Computed values

compound, system, method, remark, result
the gas-phase protolysis Hf(N(CH3)2)3Cp + CH3OH → Hf(N(CH3)2)2(CH3O)Cp + HN(CH3)2, -, PBE0-D3(BJ)//ωB97X-D3(BJ), the same calculation in ωB97M-V missed its lab check on activation energies; a lower saddle may exist, "activation enthalpy at 298 K (from separated reactants, singlet path) -21.9 kJ/mol"
gas-phase protonolysis Rh(hfac)(CO)₂ + HCl → RhCl(CO)₂ + Hhfac, "Hhfac: hexafluoroacetylacetone (enol), hfac: hexafluoroacetylacetonate", r2SCAN-D4//ωB97X-D3(BJ), the same calculation in ωB97M-V missed its lab check on activation energies; the saddle lies below the separated products, "activation enthalpy at 298 K (from separated reactants, singlet path) 51.3 kJ/mol"
the gas-phase oxidative addition CoCl2 + H2O → CoH(OH)Cl2, -, ωB97M-V//ωB97X-D3(BJ), this method missed its lab check on activation energies, "activation enthalpy at 298 K (from separated reactants, doublet path) 277.6 kJ/mol"
protonolysis reaction TiBr₃Cl(g) + HCl(g) → TiBr₂Cl₂(g) + HBr(g), -, PW6B95-D3(BJ)//ωB97X-D3(BJ), the same calculation in ωB97M-V missed its lab check on activation energies, "activation enthalpy at 298 K (from separated reactants, singlet path) 51.9 kJ/mol"
gas-phase protolysis MoH2(EtCp)2 + HI → MoH2(EtCp)I + EtCpH, EtCpH: 1-ethylcyclopentadiene, PW6B95-D3(BJ)//ωB97X-D3(BJ), the same calculation in ωB97M-V missed its lab check on activation energies, "activation enthalpy at 298 K (from separated reactants, singlet path) 167.4 kJ/mol"
the gas-phase protolysis MoO2BrF + HF → MoO2F2 + HBr, -, r2SCAN-D4//ωB97X-D3(BJ), the same calculation in ωB97M-V missed its lab check on activation energies, "activation enthalpy at 298 K (from separated reactants, singlet path) 25.9 kJ/mol"
Ir(Me-amd)(CO)₂ + NH₂ → Ir(CH₃NC(CH₃)NCH₂)(CO)₂ + NH₃ in the gas phase, "Me-amd: N,N'-dimethylacetamidinate", PW6B95-D3(BJ)//ωB97X-D3(BJ), the same calculation in ωB97M-V missed its lab check on activation energies, "activation enthalpy at 298 K (from separated reactants, doublet path) -23.4 kJ/mol"
metathesis reaction AlH(CH₃)₂ + SiCl(CH₃)₃ → AlH(CH₃)Cl + Si(CH₃)₄ in the gas phase, -, r2SCAN-D4//ωB97X-D3(BJ), not checked against measurements, "activation enthalpy at 298 K (from separated reactants, singlet path) 77.1 kJ/mol"